DFT results

HSE06-D3(BJ)//r²SCAN+rVV10 run on non-crystalline SiO2 with 4.1 surface OH groups per square nanometer, triisobutylaluminium adsorbed on a full inhibitor layer of (dimethylamino)trimethylsilane (bound by SiMe3(NMe2) + H* → SiC3H9* + C2H7N; 2.8 per nm²), lateral cell area: 1.45 nm² (remark: not checked against measurements; one patch of a glass that a learned potential made; the slab has a lower form) finished: molecular adsorption energy, E(surface + molecule) − E(surface) − E(molecule) = -0.81 eV
HSE06-D3(BJ)//r²SCAN+rVV10 run on amorphous HfO2 with 6.7 OH per nm², bis(cyclopentadienyl)dihydridomolybdenum adsorbed, 1.19 nm² cell (remark: not checked against measurements; one patch of a glass that a learned potential made) finished: molecular adsorption energy, E(surface + molecule) − E(surface) − E(molecule) = -1.61 eV
r²SCAN+rVV10 run on β-Si3N4(0001) with 6.0 OH and 6.0 NH per nm², carrying the product of Ru(chd)(CO)3 → Ru(chd)(CO)2* + CO, H2 adsorbed, lateral cell area: 1.50 nm² (remark: not checked against measurements; the reference surface relaxed to a lower form; the slab has a lower form) finished: molecular adsorption energy, E(surface + molecule) − E(surface) − E(molecule) = -0.08 eV
optB88-vdW//r²SCAN+rVV10 run on bare W(110), (cyclopentadienyl)trimethoxohafnium adsorbed on a full inhibitor layer of aniline (bound by aniline → C6H6N* + ½ H2; 2.7 per nm²), 1.48 nm² cell (remark: not checked against measurements) finished: molecular adsorption energy, E(surface + molecule) − E(surface) − E(molecule) = -1.04 eV
rev-vdW-DF2//r²SCAN+rVV10 run on bare Ru(0001), tris(acetylacetonato)ruthenium adsorbed on a full inhibitor layer of aniline (bound by aniline → C6H6N* + ½ H2; 1.9 per nm²), 1.57 nm² cell (remark: not checked against measurements; it binds more strongly between the inhibitors) finished: molecular adsorption energy, E(surface + molecule) − E(surface) − E(molecule) = -0.88 eV
rev-vdW-DF2//r²SCAN+rVV10 run on clean (111) facet of Cu, bis(ethylcyclopentadienyl)ruthenium adsorbed on a full inhibitor layer of butylphosphonic acid (bound by BuPO3H2 → PC4H10O3* + ½ H2; 5.4 per nm²), less one molecule per cell,, lateral cell area: 1.48 nm² (remark: not checked against measurements; the reference layer relaxed to a lower form) finished: molecular adsorption energy, E(surface + molecule) − E(surface) − E(molecule) = -0.49 eV
r²SCAN+rVV10 run on bare (100) face of TiN, Mo(CO)6 adsorbed on a full inhibitor layer of pivalic acid (bound by tBuCOOH → C5H9O2* + ½ H2; 3.9 per nm²), lateral cell area: 1.78 nm² (remark: not checked against measurements; its electronic state is in doubt; the reference layer relaxed to a lower form) finished: molecular adsorption energy, E(surface + molecule) − E(surface) − E(molecule) = -0.42 eV
HSE06-D3(BJ)//r²SCAN+rVV10 run on non-crystalline Al2O3 with 7.2 surface OH groups per square nanometer, MoCl5 adsorbed on a full inhibitor layer of benzoic acid (bound by PhCOOH + OH* → C7H5O2* + H2O; 4.5 per nm²), lateral cell area: 1.11 nm² (remark: not checked against measurements; its electronic state is in doubt; one patch of a glass that a learned potential made; the slab has a lower form) finished: molecular adsorption energy, E(surface + molecule) − E(surface) − E(molecule) = -0.50 eV